DFT results

PBE predicts that a neutral molybdenum vacancy in a sheet of MoS2 (biaxially strained in plane by -2.4%, supercell of 36 atoms, sulfur-rich) has a formation energy of 4.6 eV.

vdW-DF2 predicts that a neutral titanium antisite on the aluminum site in Ti2CuAl [Cmmm, No. 65] (vs. pure elements, 32 atoms/cell) (remark: doubtful: it includes the strain energy of another functional's geometry) has a formation energy of 1.2 eV.

PBEsol predicts that a neutral gallium vacancy (site 1 of 2) in defect chalcopyrite CdGa2Se4 (vs. pure elements, 35 atoms/cell) has a formation energy of 3.4 eV.

PBE+D3(BJ) gives a neutral rubidium vacancy in rock-salt RbI [Fm-3m, No. 225] (32-atom simulation cell, I-rich chemical potentials) (remark: doubtful: it includes the strain energy of another functional's geometry) a formation energy of 0.8 eV.